Calculated properties

According to PET-MAD-S 1.6 (machine-learned potential), In2Ag2SSe3 (C2, no. 5) (-1.5% uniaxial strain parallel to [100]) has a strain-induced change in total energy of 0.536 meV per atom and an axial stress under uniaxial loading (tensile positive) of -0.410 GPa.
At the PBEsol level, Zn2CdMgO4 (Amm2, no. 38) (uniaxial [100] strain of +2%, laterally clamped) shows a strain-induced change in total energy of 3.156 meV per atom and an axial stress under uniaxial loading (tensile positive) of 3.843 GPa.
At the PET-OMat-S (machine-learned potential) level, Ti2SiN (R-3m, no. 166) ((11-20) plane strained biaxially by +0.75%) shows a strain-induced change in total energy of 1.071 meV per atom and an average in-plane stress (tensile positive) of 1.816 GPa.
According to CHGNet 0.3.0 (machine-learned potential), InBa2SbSe5 (Cmc2_1, no. 36) ((001) plane strained biaxially by -3%) has a strain-induced change in total energy of 3.693 meV per atom and an average in-plane stress (tensile positive) of -0.629 GPa.
At the SevenNet-0 (machine-learned potential) level, Zr2SrBaO6 (Amm2, no. 38) ((001) plane strained biaxially by +2.4%) shows a strain-induced change in total energy of 14.66 meV per atom and an average in-plane stress (tensile positive) of 6.255 GPa.
At the PBE level, GaInO3 (Cm, no. 8) ((100) plane strained biaxially by +1.5%) shows a strain-induced change in total energy of 2.827 meV per atom and an average in-plane stress (tensile positive) of 2.398 GPa.
At the PET-OMat-S (machine-learned potential) level, a nanosheet of Sb2S3 (antimony trisulfide) (under an in-plane biaxial strain of +0.8%) shows a strain-induced change in total energy of 0.589 meV per atom and a mean normal membrane stress (tension positive) of 0.321 N/m.
According to PBEsol, CuAuHf2Si4 (P-4m2, no. 115) (+1.6% equibiaxial strain in (110), other strain components zero) (remark: doubtful) has a strain-induced change in total energy of 8.091 meV per atom.
According to SevenNet-l3i5 (machine-learned potential), AlB2N2P (Imm2, no. 44) ((001) plane strained biaxially by -1.2%) has a strain-induced change in total energy of 2.496 meV per atom and an average in-plane stress (tensile positive) of -2.446 GPa.
According to revPBE+D3(BJ), hcp silver (P6_3/mmc, no. 194) ((0001) plane strained biaxially by -3%) (remark: doubtful) has a strain-induced change in total energy of 23.61 meV per atom.
According to CHGNet 0.3.0+D3(BJ) (machine-learned potential), α-LiAlO2 (R-3m) (+0.8% uniaxial strain along [1-100]) has a strain-induced change in total energy of 0.506 meV per atom and an axial stress under uniaxial loading (tensile positive) of 2.475 GPa.
According to PET-OMat-S (machine-learned potential), Al4NiTi (Amm2, no. 38) (+3% [100]/[001] shear strain) has a strain-induced change in total energy of 3.670 meV per atom and a shear stress component of 2.642 GPa.
At the PBE+D3(BJ) level, HfZrCl8 (P2) (+1% biaxial strain in the (100) plane) shows a strain-induced change in total energy of -0.132 meV per atom and an average in-plane stress (tensile positive) of 0.200 GPa.
According to MACE-MPA-0 (machine-learned potential), Ni2Co2GeSi3 (Pm, no. 6) (-2% uniaxial strain parallel to [001]) has a strain-induced change in total energy of 2.041 meV per atom and an axial stress under uniaxial loading (tensile positive) of -2.560 GPa.
At the EAM (force field) level, tetragonal zirconium trialuminide ((001) plane strained biaxially by +2%) shows a strain-induced change in total energy of 0.561 meV per atom and an average in-plane stress (tensile positive) of 0.134 GPa.
At the PBEsol level, Bi2O2Se (bismuth oxyselenide) (I4/mmm, no. 139) ((001) plane strained biaxially by +1.6%) shows a strain-induced change in total energy of 5.445 meV per atom and an average in-plane stress (tensile positive) of 3.088 GPa.